DFT results

Zr-doped BaTiO₃ perovskite (6 Zr replacing Ti per 8 f.u.), one quasi-random cell, stress-free, space group Cmc21, pseudocubic axes a ≤ b ≤ c by DFT-LDA (remark: not checked against measurements; the cell is polar, so this may be a frozen ferroelectric's response; includes local shifts around the defects) -> ionic polarization from formal charges 7.6 μC/cm²
the gas-phase dissociation ZrH(NHMe)3⁺ → Zr(NHMe)3 + H⁺ by ωB97M-V//ωB97X-D3(BJ) (remark: not checked against measurements) -> dissociation energy at 0 K 8.91 eV
polar orthorhombic (Pca21) ZrO₂ with Sr on 3.12% of the cation sites and compensating vacancies on 1.56% of the O sites, Zr₃₁SrO₆₃ SQS (one configuration), (111) film, in-plane strain -1% biaxial, single domain, long axis labelled 1, polarization axis labelled 3 with its sense taken from the fluorite parent by r2SCAN+rVV10 (remark: not checked against measurements) -> piezoelectric constant e33 -1.88 C/m², piezoelectric constant e31 -1.33 C/m², piezoelectric constant e32 -2.07 C/m², piezoelectric constant e15 -0.20 C/m², piezoelectric constant e24 0.66 C/m²
removal of one oxygen atom from an isolated NiOBr molecule to leave NiBr by ωB97M-V//ωB97X-D3(BJ) (remark: not checked against measurements; the double hybrid and the other functionals disagree) -> bond dissociation energy at 0 K 3.13 eV
gaseous CrO2Br, name: bromodioxochromium by CCSD(T)//ωB97X-D3(BJ) (remark: not checked against measurements; a large triples correction; spin-contaminated; a ground state's spin is unsure) -> adiabatic ionization energy 9.86 eV
amorphous SiO2, reaction Si-O + CH3OH → Si-OCH3 + H-O of one molecule with one Si-O bond, at one 1.63 Å bond picked for a low transition state, with the attacked Si bonded to 4 O, and the leaving O to 2 Si at an angle of 125° to the bond by rev-vdW-DF2 on r2SCAN+rVV10 geometries (remark: barely checked against measurements; a learned potential made the glass; probably about 0.2 eV too low, to judge by coupled cluster on molecules) -> transition-state energy (relative to the free gas and the empty glass) 0.30 eV, activation barrier (from the molecule's lowest state beside the bond) 0.47 eV
the gas-phase dissociative ionization e⁻ + GaH2 → GaH + H⁺ + 2 e⁻ by ωB97M-V//ωB97X-D3(BJ) (remark: not checked against measurements) -> thermochemical threshold energy at 0 K 15.07 eV
one Ti atom on free-standing pristine monolayer 1H-WSe₂, at 6% biaxial tension by RPBE on r2SCAN+rVV10 geometries (remark: the same calculation in r2SCAN+rVV10 missed its lab check; may not be converged; the highest hop lies on one face, not in the crossing) -> energy relative to the free atom (at the transition state for passing through) -1.13 eV
a-SrTiO₃, reaction Ti-O + H2O → Ti-OH + H-O of one molecule with one Ti-O bond, one representative 1.83 Å bond forming angles of 90°, 94° and 129° at O, with 5 O ligands on the attacked Ti and 2 Ti and 2 Sr on the leaving O by r2SCAN on r2SCAN+rVV10 geometries (remark: barely checked against measurements; a learned potential made the glass; other bonds change too; probably about 0.2 eV too low, to judge by coupled cluster on molecules; the search is unsure in glasses with a metal; includes the molecule's move from another atom, where it may react more easily; the attacked bond doesn't fully break) -> activation barrier (from the molecule's lowest state beside the bond) 0.98 eV
gas-phase reaction B(nBu)Cl2 → BHCl2 + C4H8, C4H8: 1-butene by ωB97M-V//PBE0-D3(BJ) (remark: this method missed its lab check) -> activation enthalpy at 298 K (one step) 151.7 kJ/mol, Gibbs energy of activation at 298 K and 1 bar (one step) 155 kJ/mol, Gibbs energy of activation at 500 K and 1 bar (one step) 157 kJ/mol, Gibbs energy of activation at 700 K and 1 bar (one step) 159 kJ/mol
NiAl(110) with 1.1 F per nm² on its terrace, etch step *Ni + *F → NiF(g) (the Ni is an adatom, and takes F from the terrace), 0.92 nm² cell by r2SCAN+rVV10 (remark: not checked against measurements; another form of the site takes a further ligand with no barrier) -> activation barrier 0.07 eV, reverse barrier (from the adsorbed products) 0.13 eV
formation of HN(CH₃)₂* and Al* from Al(N(CH₃)₂)* and H* on the Al/Sc-terminated (111) surface of Al₃Sc by rev-vdW-DF2 (remark: this method missed its lab check; the saddle is only one stage's, and another may be higher; a lower path, on which other bonds change too, may exist; DFT didn't follow the whole path) -> activation barrier from the separately adsorbed reactants 1.43 eV
AlH(CH₃)₂Br adsorbed on Al-terminated γ-TiAl(110) by rev-vdW-DF2 (remark: a bond is so stretched that an adsorbate may be little more than its pieces; some starts fell apart, so it may be short-lived) -> net Bader charge on the adsorbate -1.76 e, work function change on adsorption (one adsorbate per 1.37 nm²) 0.01 eV, highest harmonic wavenumber of the adsorbate 3018 cm-1
zinc-blende gallium monophosphide, Gaᵢ, charge 0, spin 1/2, about Cs symmetry, nucleus: P with 4 Ga at 2.35 to 2.36 Å, 5.31 Å from the atom with the most spin, mean of 2 alike by HSE06 hybrid DFT (remark: this charge is never the stable one; the state is in doubt) -> net spin on the atom (in its Voronoi cell) 0.013 electrons, net s spin on the atom (in its PAW sphere) 0.002 electrons, net p spin on the atom (in its PAW sphere) 0.006 electrons
conversion of SiN* to N* + Si* on a δ-Ni₂Si(100) slab terminated by its Ni layer (bulk axes b < a < c) by rev-vdW-DF2 -> N-Si distance in the transition state (breaking bond) 2.44 Å, magnitude of the transition state's imaginary frequency (rigid slab) 123 cm-1, net Bader charge on the adsorbate in the transition state -0.96 e, zero-point correction to the forward barrier -0.03 eV
gas-phase reaction InEtCl2 → InHCl2 + C2H4 by ωB97M(2)//PBE0-D3(BJ) (remark: not checked against measurements) -> reaction enthalpy at 298 K 115.7 kJ/mol